compound & symmetry & case & method & remark & E$_{surf}$ [J/m2] & measured \\
\hline
ZrTi2N3 & P-3m1 & (10-10) surface, 10.6 Å film & DFT (LDA) & doubtful: it includes the strain energy of another functional's geometry & 3.07 & - \\
monoclinic Li$_2$ZrO$_3$ (010) surface & C2/c & 13.6 Å thick & DFT (r2SCAN) & doubtful: it includes the strain energy of another functional's geometry & 2.56 & - \\
MgGeO$_3$ (001) surface & C2/m & 6.2 Å thick & DFT (LDA) & doubtful: it includes the strain energy of another functional's geometry & 0.86 & - \\
CdZnS2 & R3m & (11-20) surface, 4.0 Å film & DFT (LDA) & doubtful: it includes the strain energy of another functional's geometry & 0.52 & - \\
RuCoSi$_2$ (100) surface & P2$_1$ & 9.1 Å thick & optB88-vdW & doubtful: it includes the strain energy of another functional's geometry & 2.44 & - \\
Cd2HgS2Se & P3m1 & (11-20) surface, 8.5 Å film & RPBE & doubtful: it includes the strain energy of another functional's geometry & 0.24 & - \\
orthorhombic PtSi (001) surface & Pnma & 5.9 Å thick & SevenNet-0 (machine-learned potential) & - & 0.69 & - \\
wurtzite CdTe (10$\bar{1}$0) surface & P6$_3$mc & 7.9 Å thick & DFT (PBEsol) & doubtful: it includes the strain energy of another functional's geometry & 0.22 & - \\
MgZn$_4$SeTe$_4$ (100) surface & Imm2 & 4.4 Å thick & DFT (PBEsol) & doubtful: it includes the strain energy of another functional's geometry & 0.35 & - \\
HfNF (001) surface & P$\bar{1}$ & 5.3 Å thick & DFT (PBE) & - & 1.14 & - \\
TaNbO5 & Cm & (010) surface, 7.7 Å film & DFT (PBEsol) & - & 0.69 & - \\
MoN (11$\bar{2}$0) surface & P6$_3$/mmc & 7.1 Å thick & DFT (PBE) & - & 2.30 & - \\
niccolite (NiAs) & - & (10$\bar{1}$0) surface, 12.5 Å thick & MACE-MPA-0 (machine-learned potential) & - & 0.79 & - \\
Ti2Ga & P63/mmc & (10-10) surface, 15.5 Å film & DFT (PBEsol) & - & 2.35 & - \\
4H-ZnSe & P63mc & (10-10) surface, 10.3 Å film & Stillinger-Weber (force field) & - & 0.82 & ZnSe (F-43m): surface energy = 0.6 J/m² ((110) face, fracture energy, fracture experiments) \\
Ga$_2$AlP$_3$ (100) surface & Imm2 & 5.8 Å thick & SCAN & doubtful: it includes the strain energy of another functional's geometry & 1.03 & - \\
AgHf$_2$N$_3$ (11$\bar{2}$0) surface & R$\bar{3}$m & 9.8 Å thick & DFT (PBEsol) & - & 1.88 & - \\
CsRbO$_2$ (100) surface & Imm2 & 10.5 Å thick & PBE+D4 & doubtful: it includes the strain energy of another functional's geometry & 0.42 & - \\
PdNi (11$\bar{2}$0) surface & P$\bar{6}$m2 & 8.1 Å thick & PET-OMat-S (machine-learned potential) & - & 1.61 & - \\
KCrS$_2$ (11$\bar{2}$0) surface & R$\bar{3}$m & 3.6 Å thick & DFT (LDA) & doubtful: it includes the strain energy of another functional's geometry & 0.60 & - \\
YSc$_2$AlN$_4$ (010) surface & C2/m & 6.4 Å thick & DFT (PBE) & - & 1.93 & - \\
NbC (10$\bar{1}$0) surface & P6$_3$/mmc & 6.4 Å thick & DFT (PBE) & - & 2.00 & NbC (Fm-3m): mean surface energy = 2.35 J/m² \\
cubic LiI (110) surface & - & 10.6 Å thick & PET-OMAD-S (machine-learned potential) & - & 0.23 & - \\
TiAl & P-3m1 & (10-10) surface, 5.1 Å film & DFT (r2SCAN) & doubtful: it includes the strain energy of another functional's geometry & 1.56 & - \\
NiCu (110) surface & Pm$\bar{3}$m & 4.0 Å thick & DFT (PBE) & - & 1.66 & - \\
Ga$_2$AlP$_2$Sb (11$\bar{2}$0) surface & P3m1 & 6.1 Å thick & DFT (PBEsol) & doubtful: it includes the strain energy of another functional's geometry & 0.72 & - \\
AlB2-type VB$_2$ (11$\bar{2}$0) surface & P6/mmm & 4.5 Å thick & DFT (PBE) & - & 3.30 & - \\
bcc In (001) surface & - & 9.5 Å thick & DFT (PBE) & - & 0.36 & In (phase not stated): mean surface energy = 0.674 J/m² (high temperature, printed temperature unit doubtful) \\
BaCaF$_4$ (11$\bar{2}$0) surface & R$\bar{3}$m & 8.3 Å thick & PET-OMat-S (machine-learned potential) & - & 0.32 & - \\
RhCuAl$_4$ (100) surface & I422 & 12.1 Å thick & DFT (PBE) & - & 1.49 & - \\
E-phase TiNiSi (100) surface & - & 6.1 Å thick & DFT (r2SCAN) & doubtful: it includes the strain energy of another functional's geometry & 2.78 & - \\
Sn$_2$CGe (11$\bar{2}$0) surface & R3m & 7.9 Å thick & DFT (PBE) & - & 0.51 & - \\